First-principles data

Calculations on an O atom (bonded to 2 Ga and 1 Zn at 1.86 to 2.00 Å) in amorphous InGaZnO4 cooled from the melt at 3 K/ps (melt-quench model no. 3, without defects) with DFT-r2SCAN (remark: such values missed their lab check; a learned potential made the glass) yield a nuclear quadrupole coupling constant C_Q of ¹⁷O of 3.18 MHz and a quadrupolar asymmetry parameter ηQ of 0.73.